Computed values

cubic SrTiO3 in Pm-3m, Cr on Sr's site, with the pure elements as reservoirs / r²SCAN with HSE06 band edges (remark: not checked against measurements) / defect formation energy with EF halfway between the VBM and CBM: 3.14 eV / q minimizing the formation energy E_f(q) at EF = Eg/2 above the VBM: 1 e
the reaction Ru(dmbd)(CO)3* + O* → Ru(CH3C(CH)C(CH2)CH3)(CO)3* + OH* on Ru(10-15), dmbd: 2,3-dimethylbutadiene / harmonic transition-state theory on optB88-vdW//rev-vdW-DF2 (remark: the same calculation in rev-vdW-DF2 missed its lab check on barriers; only an estimate, as no saddle converged) / base-10 logarithm of the per-site forward rate constant in s⁻¹ at 200 °C and unit coverages: -0.5 / base-10 logarithm of the per-site forward rate constant in s⁻¹ at 300 °C and unit coverages: 2.1 / base-10 logarithm of the per-site forward rate constant in s⁻¹ at 400 °C and unit coverages: 3.9 / log₁₀(k_−1/s⁻¹), reverse step, per site with θ = 1 for each reacting adsorbate, T = 300 °C: -10.7
rhombohedral indium gallium zinc oxide in No. 160, substitutional Y on the Zn site, orientationally averaged, ordered configuration, 1×10²⁰ cm⁻³ defects in the +1 charge state, without scattering by free carriers / r²SCAN + T-matrix and Boltzmann transport (remark: this method missed its lab check on dopants that give free carriers; the real, disordered material conducts heat much less well) / lattice thermal conductivity at 300 K with defect scattering from the mass difference only: 24.1 W/(m·K)
gas-phase abstraction TS connecting the reactants GeCl4 + SiCl3 to the products GeCl3 + SiCl4, via the spin-doublet route / ωB97X-D3(BJ) / breaking Ge–Cl bond length: 2.27 Å / Mayer bond order of the breaking Ge–Cl bond: 0.74 / forming Si–Cl bond length: 2.47 Å / Mayer bond order (MBO) of the Si–Cl bond being formed: 0.49
interstitial oxygen just below the silicon-terminated (112) surface of tetragonal WSi2, O coverage of 1.2 atoms/nm², most favorable site at most 2.15 Å beneath the surface / r²SCAN+rVV10 on rescaled rev-vdW-DF2 geometries (remark: the same calculation in rev-vdW-DF2 missed its lab check on pure metals; a host atom moved far off its site) / energy change on absorbing O from H2O(g) and releasing H2(g) (negative if energetically favourable): 1.98 eV / energy relative to adsorbed O: 3.14 eV
the reaction Al(CH3CH(CH2)CH3)2F* → Al(CH3CH(CH2)CH3)2* + F* on Al-terminated Al3Ti(110) / harmonic transition-state theory on rev-vdW-DF2 (remark: this method missed its lab check on barriers; only an estimate, as no saddle converged) / log10 of the forward rate constant in s⁻¹ at 200 °C: 7.7 / log10 of the forward rate constant in s⁻¹ at 300 °C: 8.7 / log10 of the forward rate constant in s⁻¹ at 400 °C: 9.4 / log₁₀(k_−1/s⁻¹), reverse step, per site with θ = 1 for each reacting adsorbate, T = 300 °C: 11.1 / log10 of the probability of reaction per surface impingement from the gas at 300 °C: 0.0
amorphous oxide of In and Ga in the atomic ratio 1:5, O atom (bonded to 1 In and 2 Ga; 3.97 Å from the defect) at an O vacancy holding one H (charge +1; as H on metal; the missing O was bonded to 3 Ga; nearest metals Ga at 2.0 Å, Ga at 2.2 Å, Ga at 2.7 Å, Ga at 3.0 Å and Ga at 3.3 Å) / DFT (r2SCAN) (remark: such values missed their lab check; a learned potential made the glass; includes a lasting rearrangement of the glass) / oxygen-17 quadrupolar coupling C_Q: 5.72 MHz / EFG asymmetry parameter η: 0.73
gaseous Ru(SiH3)2(CO)4 / ωB97X-D3(BJ) / dipole moment μ: 2.19 D
tetragonal P42/nmc ZrO2 with Ga substituting 6.25% of the cation sites and charge-compensating vacancies on 1.56% of the O sites, +1% biaxial strain relative to the polar phase's (001) plane, lowest-energy orientation for this phase, one Zr30Ga2O63 SQS cell / HSE06 on r²SCAN+rVV10 geometries (remark: not checked against measurements; the tetragonal cell is distorted, and is tetragonal only on average) / calculated E_gap (counting any defect levels): 5.3 eV
an adlayer of CH3CH(CH3)O on Si/Ti-terminated C54-TiSi2(131) (axes a < b < c), 1.11 nm² cell / optB88-vdW//rev-vdW-DF2 (remark: not checked against measurements) / ΔEf per adsorbate at θ = 0.9 nm⁻² (ref. CH4(g), H2O(g), H2(g)): 0.01 eV / ΔEf per adsorbate at θ = 1.8 nm⁻² (ref. CH4(g), H2O(g), H2(g)): -0.04 eV / ΔEf per adsorbate at θ = 2.7 nm⁻² (ref. CH4(g), H2O(g), H2(g)): -0.08 eV / ΔEf per adsorbate at θ = 3.6 nm⁻² (ref. CH4(g), H2O(g), H2(g)): 0.11 eV / ΔEf per adsorbate at θ = 4.5 nm⁻² (ref. CH4(g), H2O(g), H2(g)): 0.31 eV / ΔEf per adsorbate at θ = 5.4 nm⁻² (ref. CH4(g), H2O(g), H2(g)): 0.63 eV
bare TiN(100), reaction Ru(chd)(CO)3 → Ru(chd)(CO)2* + CO* (Ru(chd)(CO)3 = tricarbonyl(1,3-cyclohexadiene)ruthenium) at a full inhibitor layer of acetylacetone (enol) (bound by Hacac → C5H7O2* + ½ H2; 3.4 per nm²), 1.78 nm² cell / optB88-vdW//r²SCAN+rVV10 (remark: not checked against measurements; from a constrained structure, not a true saddle; its electronic state is in doubt) / surface reaction barrier starting from the adsorbed state: 3.37 eV
gas-phase reaction Ti(tBu)4 → TiH(tBu)3 + Me2C=CH2 / transition-state theory on PBE0-D3(BJ) (remark: not checked against measurements) / log10 of the first-order rate coefficient at the high-pressure limit, in s⁻¹, at 200 °C: -5.0 / log10 of the first-order rate coefficient at the high-pressure limit, in s⁻¹, at 300 °C: -1.8 / log10 of the first-order rate coefficient at the high-pressure limit, in s⁻¹, at 400 °C: 0.5
β-silicon nitride, substitutional Mn on the Si site, most stable configuration of each charge state / DFT (r2SCAN) (remark: the supercell may bias an open shell's anisotropy; not checked against measurements) / P_min (q = 0), lowest principal value of the elastic dipole tensor Pij (P > 0 for expansion): 3.2 eV / median of the three elastic dipole tensor eigenvalues for the defect with charge 0 (positive when the crystal tends to expand): 4.8 eV / largest eigenvalue of the defect force-dipole tensor at charge 0 (positive when the defect expands the lattice): 13.7 eV
cleavage of the Si–O bond in Si(CH3)3-OSiH3, a molecular model of low-k organosilicate glass, by aqueous H3PO4, 3 extra explicit H2O, [etchant] = 1 M, direct route, no adduct / ωB97M-V/SMD//B3LYP-D4 (remark: this method missed its lab check) / gas-phase electronic energy component of the Gibbs free energy of activation at 25 °C: -0.1 kJ/mol / continuum solvation contribution to the Gibbs energy of activation at 25 °C: 49.2 kJ/mol / ZPE contribution to ΔG‡ at 25 °C: 0.5 kJ/mol / thermal enthalpy term in the activation free energy at 25 °C: -0.7 kJ/mol / −TΔ‡S (25 °C): 55.8 kJ/mol
free-standing (100) slab of polar orthorhombic (Pca21) Hf0.5Zr0.5O2 with 6 cation layers, polar axis: c, ordering: alternate Hf and Zr planes, adsorbate loading per face: 3 H2O per 26 Å² / r²SCAN+rVV10 (remark: not checked against measurements) / mean Bader charge of H2O bound to no cations (at the polarization's negative face): -0.02 e
the reaction OH* → H* + O* on Ni(111) / rev-vdW-DF2 (remark: this method missed its lab check) / activation energy from the adsorbed reactant: 1.03 eV
C in Fd-3m, vacancy of C next to interstitial H, charge -1, spin 1, about C3v symmetry, nucleus: C with 4 C at 1.50 to 1.55 Å, 1.5 Å from the atom with the most spin, mean of 6 alike / PBEsol on HSE06 geometries / isotropic ¹³C hyperfine coupling constant: -4.64 MHz / b(¹³C) (where A∥ = a + 2b): 1.11 MHz / integrated spin magnetization in the atom's Voronoi volume: 0.010 electrons
amorphous In-Ga oxide (In:Ga = 1:1), In atom (bonded to 5 O; to 6 O without the defect; 3.40 Å from the defect) at interstitial H (charge -1; as H on metal; nearest metals Ga at 1.8 Å, In at 2.0 Å, In at 2.7 Å, In at 3.1 Å and In at 3.4 Å) / LAK on r²SCAN geometries (remark: such values missed their lab check, which had only other elements; a learned potential made the glass; usually not the lowest form at this charge; includes a lasting rearrangement of the glass) / ¹¹⁵In nuclear quadrupole coupling constant (C_Q): 202 MHz
rutile TiO2 in P42/mnm, vacancy of O, charge +1, spin 1/2, about Cs symmetry, nucleus: O with 3 Ti at 1.87 to 2.05 Å, 2.05 Å from the atom with the most spin / hybrid DFT (HSE06) (remark: the defect's images may have set the spin's place; its structure isn't quite that of the measured centre) / ¹⁷O hyperfine coupling (Axx + Ayy + Azz)/3: 5.23 MHz / ¹⁷O dipolar hyperfine coupling T (A∥ = a_iso + 2T): -1.89 MHz / nuclear quadrupole coupling constant of ¹⁷O: 1.82 MHz / EFG asymmetry parameter η: 0.30 / integrated spin magnetization in the atom's Voronoi volume: 0.014 electrons / Ns↑ − Ns↓ in the atom's PAW sphere: -0.001 electrons
t-ZrO2 (space group P42/nmc) with 6.25% Mo on the cation sublattice and 3.12% compensating cation vacancies per cation site, fully relaxed, single Zr29Mo2O64 SQS / hybrid DFT (HSE06) (remark: not checked against measurements; the tetragonal cell is distorted, and is tetragonal only on average) / smallest pseudocubic lattice constant: 5.076 Å / intermediate pseudocubic lattice constant: 5.097 Å / maximum pseudocubic lattice parameter: 5.223 Å
amorphous mixed oxide of indium, gallium and zinc in the atomic proportions 1:3:2, Zn atom (bonded to 5 O; 3.95 Å from the defect) at an O vacancy (charge 0; the missing O was bonded to 2 In, 1 Ga and 1 Zn; nearest metals In at 1.4 Å, Ga at 1.6 Å, In at 2.5 Å, Zn at 2.6 Å and Ga at 3.7 Å) / DFT (r2SCAN) (remark: such values missed their lab check; a learned potential made the glass; the sign means little, as η is near 1) / ⁶⁷Zn C_Q: -8.0 MHz / EFG asymmetry parameter η: 0.99
gas-phase ligand exchange between Ga(CH3)3 and SiH2I2 to form Ga(CH3)2I and SiH2ICH3 / CCSD(T)//ωB97X-D3(BJ) (remark: not checked against measurements) / heat of reaction ΔH at 298 K: -86.4 kJ/mol
the aqueous cleavage of the Si-N bond of Si(OH)3-NH2 (a cluster model of silicon nitride) by F⁻ with NH4⁺, 3 further explicit waters, etchant at 1 mol/L, its parts already together, associative path / DLPNO-CCSD(T)/CBS//B3LYP-D4 plus ωB97M-V/SMD solvation (remark: this method missed its lab check) / free energy of the pre-reaction complex with respect to the isolated reactants at 25 °C: 27.9 kJ/mol / free energy of TS1 (Si–F formation with H transfer) relative to the isolated reactants at 25 °C: 46.0 kJ/mol / Gibbs free energy of the intermediate (adduct) relative to the separated reactants at 25 °C: -19.6 kJ/mol / Gibbs free energy change ΔG on going from the separated reactants to the second TS (Si–N scission) at 25 °C: -4.3 kJ/mol / Gibbs energy ΔG of the post-reactive complex relative to the reactants at infinite separation (25 °C): -20.2 kJ/mol
amorphous SiO2 with 4.1 OH per nm², reaction O-H* + HfCp2Me2 → O-Hf(C5H5)2Me* + CH4 (HfCp2Me2 = bis(cyclopentadienyl)dimethylhafnium) at a full inhibitor layer of bis(dimethylamino)dimethylsilane (bound by SiMe2(NMe2)2 + H* → SiC4H12N* + C2H7N; 2.1 per nm²), 1.45 nm² cell, gas at 10 Pa / transition-state theory on r²SCAN+rVV10 (remark: not checked against measurements; one patch of a glass that a learned potential made; the slab has a lower form; with estimated vibrations) / log10 of net reaction events per site per second at 150 °C, disregarding competing reactions: -10.8 / log10 of net reaction events per site per second at 250 °C, disregarding competing reactions: -9.3 / log10 of net reaction events per site per second at 350 °C, disregarding competing reactions: -8.2